When the reaction 4 Al(CH3CH(CH2)CH3)3(g) + Cu(acac)2(g) → CuAl2(s) + 2 Al(CH3CH(CH2)CH3)2(acac)(g) + 4 CH3CH(CH3)CH3(g) + 4 CH3C(CH2)CH3(g) (acac: acetylacetonate) is calculated with r2SCAN+rVV10//rev-vdW-DF2 (remark: this method missed its lab check, putting depositions too far uphill), the electronic energy of reaction is -5.67 eV, the free energy of reaction, ΔG$_{r}$, at 200 °C and a partial pressure of 1 bar for each gas is -9.23 eV, the free energy of reaction, ΔG$_{r}$, at 300 °C and a partial pressure of 1 bar for each gas is -9.94 eV and the free energy of reaction, ΔG$_{r}$, at 400 °C and a partial pressure of 1 bar for each gas is -10.63 eV.

We ran RPBE//rev-vdW-DF2 on the reaction Cu(dmap)2(g) + 2 Al(CH3)3(g) → Cu(s) + 2 Al(dmap)(CH3)2(g) + 2 CH3(g) (dmap: 1-dimethylamino-2-propoxide) (remark: this method missed its lab check, putting depositions too far uphill) and found that its electronic energy of reaction is -0.95 eV, its free energy of reaction, ΔG$_{r}$, at 200 °C and a partial pressure of 1 bar for each gas is -1.48 eV, its free energy of reaction, ΔG$_{r}$, at 300 °C and a partial pressure of 1 bar for each gas is -1.57 eV and its free energy of reaction, ΔG$_{r}$, at 400 °C and a partial pressure of 1 bar for each gas is -1.66 eV.

We ran r2SCAN+rVV10//rev-vdW-DF2 on the reaction Ti(CH3)2Cp2(g) + 17 AlH(CH3)2(g) → Al3Ti(s) + 2 AlCp(g) + 12 Al(CH3)3(g) + 17/2 H2(g) (remark: this method missed its lab check, putting depositions too far uphill) and found that its electronic energy of reaction is -6.14 eV, its free energy of reaction, ΔG$_{r}$, at 200 °C and a partial pressure of 1 bar for each gas is -7.23 eV, its free energy of reaction, ΔG$_{r}$, at 300 °C and a partial pressure of 1 bar for each gas is -7.51 eV and its free energy of reaction, ΔG$_{r}$, at 400 °C and a partial pressure of 1 bar for each gas is -7.78 eV.

When the reaction Ir(CH2CHCH2)(CO)3(g) + 17/4 O2(g) → Ir(s) + 3 CO2(g) + 3 CO(g) + 5/2 H2O(g) is calculated with optB88-vdW//rev-vdW-DF2 (remark: this method missed its lab check, putting depositions too far uphill), the electronic energy of reaction is -16.15 eV, the free energy of reaction, ΔG$_{r}$, at 200 °C and a partial pressure of 1 bar for each gas is -18.19 eV, the free energy of reaction, ΔG$_{r}$, at 300 °C and a partial pressure of 1 bar for each gas is -18.61 eV and the free energy of reaction, ΔG$_{r}$, at 400 °C and a partial pressure of 1 bar for each gas is -19.02 eV.

We ran r2SCAN+rVV10//rev-vdW-DF2 on the reaction 3/4 Pt(s) + N2O(g) → 1/4 Pt3O4(s) + N2(g) (remark: not checked against measurements) and found that its electronic energy of reaction is -1.43 eV, its free energy of reaction, ΔG$_{r}$, at 200 °C and a partial pressure of 1 bar for each gas is -1.39 eV, its free energy of reaction, ΔG$_{r}$, at 300 °C and a partial pressure of 1 bar for each gas is -1.37 eV and its free energy of reaction, ΔG$_{r}$, at 400 °C and a partial pressure of 1 bar for each gas is -1.36 eV.

When the reaction Co(tmeda)Cl2(g) + 2 AlH3(N(CH3)3)(g) → Co(s) + 2 AlCl(g) + CH3N(CH3)CHCHN(CH3)CH3(g) + 2 N(CH3)3(g) + 4 H2(g) (tmeda: tetramethylethylenediamine) is calculated with rev-vdW-DF2 (remark: this method missed its lab check, putting depositions too far uphill), the electronic energy of reaction is 2.46 eV, the free energy of reaction, ΔG$_{r}$, at 200 °C and a partial pressure of 1 bar for each gas is -1.89 eV, the free energy of reaction, ΔG$_{r}$, at 300 °C and a partial pressure of 1 bar for each gas is -2.69 eV and the free energy of reaction, ΔG$_{r}$, at 400 °C and a partial pressure of 1 bar for each gas is -3.50 eV.

We ran optB88-vdW//rev-vdW-DF2 on the reaction Ru(C6H6)(chd)(g) + 6 Al(C2H5)3(g) → RuAl6(s) + 2 C6H6(g) + 9 C2H4(g) + 9 C2H6(g) + H2(g) (chd: 1,3-cyclohexadiene) (remark: this method missed its lab check, putting depositions too far uphill) and found that its electronic energy of reaction is -1.44 eV, its free energy of reaction, ΔG$_{r}$, at 200 °C and a partial pressure of 1 bar for each gas is -10.27 eV, its free energy of reaction, ΔG$_{r}$, at 300 °C and a partial pressure of 1 bar for each gas is -11.97 eV and its free energy of reaction, ΔG$_{r}$, at 400 °C and a partial pressure of 1 bar for each gas is -13.62 eV.

When the reaction RuCp2(g) + 8/3 HCHO(g) → Ru(s) + 5 C2H2(g) + 8/3 CO(g) + 8/3 H2(g) is calculated with rev-vdW-DF2 (remark: this method missed its lab check, putting depositions too far uphill), the electronic energy of reaction is 11.68 eV, the free energy of reaction, ΔG$_{r}$, at 200 °C and a partial pressure of 1 bar for each gas is 5.81 eV, the free energy of reaction, ΔG$_{r}$, at 300 °C and a partial pressure of 1 bar for each gas is 4.77 eV and the free energy of reaction, ΔG$_{r}$, at 400 °C and a partial pressure of 1 bar for each gas is 3.72 eV.